Computed values

Al in place of one Mo atom 3.1 Å below the Si-terminated tetragonal MoSi2(112) surface was studied in r²SCAN+rVV10 on rescaled rev-vdW-DF2 geometries (remark: the same calculation in rev-vdW-DF2 missed its lab check on pure metals), where its formation energy of substitutional Al on the Mo site (referenced to the elemental solids) equals 2.84 eV and its segregation energy relative to the equivalent site 5.0 Å below the surface (negative if this site is favored) equals -0.31 eV.
Si in place of one Cu atom 3.5 Å below the Al-terminated θ-CuAl2(001) surface was studied in RPBE on rescaled rev-vdW-DF2 geometries (remark: the same calculation in rev-vdW-DF2 missed its lab check on pure metals; run without spin, though it may be magnetic), where its formation energy of substitutional Si on the Cu site (referenced to the elemental solids) equals 0.95 eV.
Within r²SCAN+rVV10 on rescaled rev-vdW-DF2 geometries, I in place of one Rh atom in the top plane of the Rh(110) surface (I relaxes off the site) (remark: the same calculation in rev-vdW-DF2 missed its lab check on pure metals; metastable, as the impurity lies lower away from the site) is found to have an energy to replace one rhodium atom with iodine, referred to gaseous HI less half a molecule of H2 and to solid rhodium of -1.79 eV and a segregation energy relative to the equivalent site 5.2 Å below the surface (negative if this site is favored) of -4.21 eV.
substitutional Rh on the Cu site in amorphous Cu50Ta50 (mean over sites) was studied in r²SCAN (remark: not checked against measurements; a learned potential made the glass; only 2 sites gave a value), where its site-substitution energy against elemental bulk Rh and Cu equals -1.11 eV.
Al substituting for one Mo atom 4.0 Å beneath the stepped Mo(321) surface was studied in rev-vdW-DF2 (remark: this method missed its lab check on pure metals), where its formation energy of substitutional Al on the Mo site (referenced to the elemental solids) equals -0.48 eV.
Within BEEF-vdW on rescaled rev-vdW-DF2 geometries, P_Cu in the outermost atomic layer of Cu(110) (remark: the same calculation in rev-vdW-DF2 missed its lab check on pure metals) is found to have an E_subst for P replacing Cu, with μ(P) = E(PH3, gas) − (3/2)E(H2, gas) and μ(Cu) = E(solid Cu) per atom of -0.90 eV and a segregation energy relative to the equivalent site 3.7 Å below the surface (negative if this site is favored) of -0.99 eV.
I_Ru in the outermost atomic layer of Ru(10-10) (I relaxes off the site) was studied in r²SCAN+rVV10 on rescaled rev-vdW-DF2 geometries (remark: the same calculation in rev-vdW-DF2 missed its lab check on pure metals; metastable, as the impurity lies lower away from the site), where its energy to replace one ruthenium atom with iodine, referred to gaseous HI less half a molecule of H2 and to solid ruthenium equals -1.36 eV and its segregation energy relative to the equivalent site 4.6 Å below the surface (negative if this site is favored) equals -5.31 eV.
substitutional Mo on the W site in amorphous WSi2 (mean over sites) was studied in r²SCAN (remark: not checked against measurements; a learned potential made the glass), where its site-substitution energy against elemental bulk Mo and W equals -0.46 eV.
Sb in place of one Al atom 4.1 Å below the Al/Co-terminated CoAl(110) surface was studied in r²SCAN+rVV10 on rescaled rev-vdW-DF2 geometries (remark: the same calculation in rev-vdW-DF2 missed its lab check on pure metals; the slab may have a lower magnetic state), where its E_subst for Sb replacing Al, with μ(Sb) = E(SbH3, gas) − (3/2)E(H2, gas) and μ(Al) = E(solid Al) per atom equals 0.99 eV.
Within BEEF-vdW on rescaled rev-vdW-DF2 geometries, N substituting for one Ni atom at a depth of 0.5 Å in Ni/Si-terminated NiSi(111) (axes b < a < c, N relaxes off the site) (remark: the same calculation in rev-vdW-DF2 missed its lab check on pure metals) is found to have an E_f(N_Ni) vs. NH3(g) − 3/2 H2(g) and FM solid Ni of 0.77 eV and a segregation energy relative to the equivalent site 4.0 Å below the surface (negative if this site is favored) of -1.84 eV.
O substituting for one Ni atom at a depth of 4.2 Å in Al/Ni-terminated NiAl(110) (O relaxes off the site) was studied in r²SCAN+rVV10 on rescaled rev-vdW-DF2 geometries (remark: the same calculation in rev-vdW-DF2 missed its lab check on pure metals), where its substitutional defect formation energy E_f (μ_O from gas-phase H2O minus H2, μ_Ni from the ferromagnetic elemental solid) equals 1.25 eV.
Within r²SCAN+rVV10 on rescaled rev-vdW-DF2 geometries, RuSi(110) (CsCl prototype, Ru/Si termination) with Pt on one Si site 4.2 Å deep (remark: the same calculation in rev-vdW-DF2 missed its lab check on pure metals) is found to have a formation energy of substitutional Pt on the Si site (referenced to the elemental solids) of 2.77 eV.
one Sb-for-Si substitution 4.4 Å deep in tetragonal WSi2(112) with Si termination was studied in BEEF-vdW on rescaled rev-vdW-DF2 geometries (remark: the same calculation in rev-vdW-DF2 missed its lab check on pure metals), where its E_subst for Sb replacing Si, with μ(Sb) = E(SbH3, gas) − (3/2)E(H2, gas) and μ(Si) = E(solid Si) per atom equals 0.78 eV.
Within RPBE on rescaled rev-vdW-DF2 geometries, Ti in place of one Ta atom 0.8 Å below the Si-terminated TaSi2(10-12) surface (remark: the same calculation in rev-vdW-DF2 missed its lab check on pure metals) is found to have a formation energy of substitutional Ti on the Ta site (referenced to the elemental solids) of -0.29 eV and a segregation energy relative to the equivalent site 4.2 Å below the surface (negative if this site is favored) of -0.13 eV.
Within RPBE on rescaled rev-vdW-DF2 geometries, the Si-terminated PtSi(011) slab with O substituted at one Si site 5.1 Å below the surface (axes b < a < c, O relaxes off the site) (remark: the same calculation in rev-vdW-DF2 missed its lab check on pure metals) is found to have an energy to replace one silicon atom with oxygen, using gaseous H2O minus H2 as the source and solid silicon as the sink of 3.12 eV.
F in place of one Al atom 2.7 Å below the Al-terminated γ-TiAl(110) surface (indices of the four-atom cell, F relaxes off the site) was studied in RPBE on rescaled rev-vdW-DF2 geometries (remark: the same calculation in rev-vdW-DF2 missed its lab check on pure metals), where its energy to replace one aluminum atom with fluorine, referred to gaseous HF less half a molecule of H2 and to solid aluminum equals 1.94 eV and its segregation energy relative to the equivalent site 5.5 Å below the surface (negative if this site is favored) equals -0.09 eV.
Al substituting for one Si atom at a depth of 0.7 Å in Si/Ti-terminated TiSi(210) (axes b < c < a) was studied in r²SCAN+rVV10 on rescaled rev-vdW-DF2 geometries (remark: the same calculation in rev-vdW-DF2 missed its lab check on pure metals), where its formation energy of substitutional Al on the Si site (referenced to the elemental solids) equals 1.09 eV and its segregation energy relative to the equivalent site 5.0 Å below the surface (negative if this site is favored) equals 0.13 eV.
the Si-terminated CoSi2(111) slab with B substituted at one Si site 4.5 Å below the surface was studied in rev-vdW-DF2 (remark: this method missed its lab check on pure metals; the thin clean slab is slightly more stable with its upper planes slid; a whole plane shifted sideways, so it may depend on the slab's size), where its E_subst for B replacing Si, with μ(B) = E(BH3, gas) − (3/2)E(H2, gas) and μ(Si) = E(solid Si) per atom equals 0.36 eV.
Ti substituting for one Ni atom 5.2 Å beneath the (100) surface of ferromagnetic Ni was studied in rev-vdW-DF2 (remark: this method missed its lab check on pure metals), where its E_sub (Ti from Ti(s), Ni to FM Ni(s)) equals -1.58 eV.
Within rev-vdW-DF2, substitutional Sn on the Ni site 3.8 Å below the Ni-terminated δ-Ni2Si(100) surface (axes b < a < c, Sn relaxes off the site) (remark: this method missed its lab check on pure metals; the clean slab may be magnetic; a host atom moved far off its site) is found to have a substitution energy (Sn taken from solid α-Sn, Ni returned to ferromagnetic solid Ni) of 2.43 eV.
Within r²SCAN+rVV10 on rescaled rev-vdW-DF2 geometries, Ag in place of one Ni atom 3.8 Å below the Si-terminated NiSi2(111) surface (remark: the same calculation in rev-vdW-DF2 missed its lab check on pure metals; metastable, as a structure with a displaced host atom lies lower) is found to have an E_sub (Ag from Ag(s), Ni to FM Ni(s)) of 3.87 eV.
Within RPBE on rescaled rev-vdW-DF2 geometries, Cu substituting for one Sc atom at a depth of 0.2 Å in Al/Sc-terminated Al3Sc(111) (remark: the same calculation in rev-vdW-DF2 missed its lab check on pure metals) is found to have a formation energy of substitutional Cu on the Sc site (referenced to the elemental solids) of 1.90 eV and a segregation energy relative to the equivalent site 4.9 Å below the surface (negative if this site is favored) of -0.45 eV.
Hf in place of one Nb atom 3.3 Å below the Si-terminated NbSi2(10-12) surface was studied in RPBE on rescaled rev-vdW-DF2 geometries (remark: the same calculation in rev-vdW-DF2 missed its lab check on pure metals), where its formation energy of substitutional Hf on the Nb site (referenced to the elemental solids) equals 0.24 eV and its segregation energy relative to the equivalent site 4.1 Å below the surface (negative if this site is favored) equals -0.09 eV.
substitutional Hf at a site 2.4 Å below the Al(111) surface was studied in RPBE on rescaled rev-vdW-DF2 geometries (remark: the same calculation in rev-vdW-DF2 missed its lab check on pure metals), where its formation energy of substitutional Hf on the Al site (referenced to the elemental solids) equals -0.84 eV and its segregation energy relative to the equivalent site 4.7 Å below the surface (negative if this site is favored) equals 0.22 eV.